r2SCAN+rVV10 gives the Ruddlesden-Popper phase Ca<sub>2</sub>TiO<sub>4</sub> (stress-free, space group Pbca) (remark: not checked against measurements) a normalized projection of the VBM onto O atoms of 0.95 and a proportion of the conduction band edge derived from titanium states of 0.95.
r2SCAN+rVV10 predicts that Ca-alloyed rock-salt MgO containing 1 Ca in place of Mg per 16 formula units (stress-free, space group Im-3m) (remark: not checked against measurements) has a normalized projection of the VBM onto O atoms of 0.98, a proportion of the conduction band edge derived from oxygen states of 0.48, a proportion of the conduction band edge derived from magnesium states of 0.47 and a proportion of the conduction band edge derived from calcium states of 0.05.
r2SCAN+rVV10 predicts that a (110) superlattice of rutile TiO2 and ZrO2 (3 and 1 cation planes in turn, stress-free, space group Pm) (remark: not checked against measurements; the rutile cell can't hold a distortion that may lower it; functionals give different space groups) has a normalized projection of the VBM onto O atoms of 0.99, a proportion of the conduction band edge derived from titanium states of 0.95 and a proportion of the conduction band edge derived from oxygen states of 0.05.
r2SCAN+rVV10 predicts that perovskite-structured BaTiO<sub>3</sub> ((110) film at -2% biaxial strain, space group Amm2) (remark: not checked against measurements) has a normalized projection of the VBM onto O atoms of 0.99, a proportion of the conduction band edge derived from titanium states of 0.93 and a proportion of the conduction band edge derived from oxygen states of 0.06.
r2SCAN+rVV10 predicts that La/F co-substituted rutile TiO<sub>2</sub> (2 Ti-site La and 2 O-site F per 8 f.u.) (lowest arrangement found, stress-free, space group P1) (remark: not checked against measurements; the rutile cell is partly reconstructed) has a normalized projection of the VBM onto O atoms of 0.94, a proportion of the conduction band edge derived from titanium states of 0.91 and a proportion of the conduction band edge derived from oxygen states of 0.07.
r2SCAN+rVV10 predicts that aluminum- and fluorine-doped TiO<sub>2</sub> anatase (1 Al in place of titanium and 1 F in place of oxygen in 16 formula units) (lowest arrangement found, stress-free, space group Pm) (remark: not checked against measurements) has a normalized projection of the VBM onto O atoms of 0.98 and a proportion of the conduction band edge derived from titanium states of 0.97.
r2SCAN+rVV10 predicts that anatase TiO2 with 1 Mg for Ti and 2 interstitial H in 16 formula units (lowest arrangement found, stress-free, space group P1) (remark: not checked against measurements) has a normalized projection of the VBM onto O atoms of 0.97 and a proportion of the conduction band edge derived from titanium states of 0.98.
r2SCAN+rVV10 predicts that anatase TiO<sub>2</sub>:Al,H (1 Al replacing Ti, 1 interstitial H, 16-formula-unit cell) (lowest arrangement found, stress-free, space group P1) (remark: not checked against measurements) has a normalized projection of the VBM onto O atoms of 0.98 and a proportion of the conduction band edge derived from titanium states of 0.98.
r2SCAN+rVV10 gives perovskite LaScO3 ((001) film at 0% biaxial strain, space group Pnma) (remark: not checked against measurements) a normalized projection of the VBM onto O atoms of 0.95, a proportion of the conduction band edge derived from scandium states of 0.58 and a proportion of the conduction band edge derived from lanthanum states of 0.38.
r2SCAN+rVV10 gives perovskite SrTiO3 with 3 Ba for Sr in 4 formula units (lowest arrangement found, (110) film clamped to the lattice of SrRuO3, space group Pmm2) (remark: not checked against measurements; for one orientation of the dopants) a normalized projection of the VBM onto O atoms of 0.99, a proportion of the conduction band edge derived from titanium states of 0.93 and a proportion of the conduction band edge derived from oxygen states of 0.05.
r2SCAN+rVV10 predicts that an anatase cell of 8 TiO<sub>2</sub> units with 1 Y and 1 Sb occupying Ti positions (lowest arrangement found, stress-free, space group P1) (remark: not checked against measurements) has a normalized projection of the VBM onto O atoms of 0.97 and a proportion of the conduction band edge derived from titanium states of 0.97.
r2SCAN+rVV10 gives B-substituted anatase TiO<sub>2</sub> with 2 B on the Ti sublattice and 1 vacancy on the O sublattice per 8 f.u. (lowest arrangement found, stress-free, space group P1) (remark: not checked against measurements; the anatase cell is probably only metastable) a normalized projection of the VBM onto O atoms of 0.94, a normalized projection of the VBM onto Ti atoms of 0.06 and a proportion of the conduction band edge derived from titanium states of 0.96.
r2SCAN+rVV10 gives Sn-doped Sr<sub>2</sub>TiO<sub>4</sub> (Ruddlesden-Popper phase, 2 Ti replaced per 4 formula units) (lowest arrangement found, stress-free, space group Cmmm) (remark: not checked against measurements; its symmetry isn't settled) a normalized projection of the VBM onto O atoms of 0.98, a proportion of the conduction band edge derived from titanium states of 0.86 and a proportion of the conduction band edge derived from oxygen states of 0.08.
r2SCAN+rVV10 predicts that anatase TiO2 with 1 Ca for Ti and 1 O vacancy in 8 formula units (lowest arrangement found, stress-free, space group Cm) (remark: not checked against measurements; the anatase cell is probably only metastable) has a normalized projection of the VBM onto O atoms of 0.93, a normalized projection of the VBM onto Ti atoms of 0.07 and a proportion of the conduction band edge derived from titanium states of 0.96.
r2SCAN+rVV10 predicts that Ga-doped rutile TiO<sub>2</sub> with 1 Ga replacing Ti and 1 interstitial H per 16 formula units (lowest arrangement found, stress-free, space group P1) (remark: not checked against measurements; the rutile cell can't hold a distortion that may lower it) has a normalized projection of the VBM onto O atoms of 0.97, a proportion of the conduction band edge derived from titanium states of 0.95 and a proportion of the conduction band edge derived from oxygen states of 0.05.
r2SCAN+rVV10 gives Be/F co-substituted rutile TiO<sub>2</sub> (1 Ti-site Be and 2 O-site F per 16 f.u.) (lowest arrangement found, stress-free, space group P1) (remark: not checked against measurements; the rutile cell is partly reconstructed; the rutile cell can't hold a distortion that may lower it) a normalized projection of the VBM onto O atoms of 0.96, a proportion of the conduction band edge derived from titanium states of 0.95 and a proportion of the conduction band edge derived from oxygen states of 0.05.